First-principles data

At the DFT (PBE) level, the (110) face of rutile WO<sub>2</sub> (space group P4<sub>2</sub>/mnm, no. 136) (7.0 Å film) shows a surface energy per unit area of 1.43 J/m². According to r2SCAN meta-GGA, the (11-20) face of Y<sub>2</sub>CH<sub>2</sub> (space group P-3m1, no. 164) (5.4 Å film) (remark: doubtful: it includes the strain energy of another functional's geometry) has a surface energy per unit area of 1.76 J/m². As measured, NbC (Fm-3m) has a mean surface energy of 2.35 J/m². At the DFT-LDA level, the (001) face of cubic NbC (4.5 Å film) (remark: doubtful: it includes the strain energy of another functional's geometry) shows a surface energy per unit area of 2.00 J/m². According to MACE-MPA-0 (machine-learned potential), the (11-20) face of lanthanum nickel iodide (La<sub>2</sub>Ni<sub>2</sub>I) (space group P-6m2, no. 187) (6.1 Å film) has a surface energy per unit area of 0.70 J/m². According to DFT (PBEsol), the (110) face of calcium boride (CaB<sub>6</sub>) (space group Pm-3m, no. 221) (5.9 Å film) (remark: doubtful: it includes the strain energy of another functional's geometry) has a surface energy per unit area of 3.03 J/m². According to WC, the (110) face of TiAg intermetallic (space group P4/nmm, no. 129) (8.0 Å film) (remark: doubtful: it includes the strain energy of another functional's geometry) has a surface energy per unit area of 1.99 J/m². At the PET-OMAD-S (machine-learned potential) level, the (100) face of D022 TiAl<sub>3</sub> (space group I4/mmm, no. 139) (5.7 Å film) shows a surface energy per unit area of 1.88 J/m². Measurements on TiO2 (brookite, Pbca) find a mean surface energy of 1 J/m² (calorimetry). According to PET-OMat-S (machine-learned potential), the (010) face of brookite TiO<sub>2</sub> (space group Pbca, no. 61) (9.3 Å film) has a surface energy per unit area of 0.79 J/m². According to PET-OMat-S (machine-learned potential), the (100) face of Au<sub>3</sub>In intermetallic (space group Pmmn, no. 59) (4.7 Å film) has a surface energy per unit area of 0.53 J/m². At the DFT (PBE) level, the (001) face of MnP-type NiSi (space group Pnma, no. 62) (8.3 Å film) shows a surface energy per unit area of 2.04 J/m². At the DFT-LDA level, the (11-20) face of GeSnSSe (space group R3m, no. 160) (8.0 Å film) (remark: doubtful: it includes the strain energy of another functional's geometry) shows a surface energy per unit area of 0.50 J/m². According to DFT (PBEsol), the (010) face of gallium aluminum arsenide (GaAl<sub>2</sub>As<sub>3</sub>) (space group Imm2, no. 44) (12.1 Å film) has a surface energy per unit area of 0.83 J/m². According to r2SCAN meta-GGA, the (0001) face of hexagonal NbSi<sub>2</sub> (11.0 Å film) (remark: doubtful: it includes the strain energy of another functional's geometry) has a surface energy per unit area of 2.40 J/m². According to SevenNet-0 (machine-learned potential), the (001) surface of NbGe2 (space group I4/mmm) (8.5 Å film) has a surface energy per unit area of 0.71 J/m². According to r2SCAN+rVV10, the (010) face of scandium sulfide (Sc<sub>2</sub>S<sub>3</sub>) (space group C2/m, no. 12) (10.9 Å film) (remark: doubtful: it includes the strain energy of another functional's geometry) has a surface energy per unit area of 0.74 J/m². At the DFT (PBEsol) level, the (100) face of TiGeO<sub>4</sub> (space group Cmmm, no. 65) (9.6 Å film) shows a surface energy per unit area of 0.77 J/m².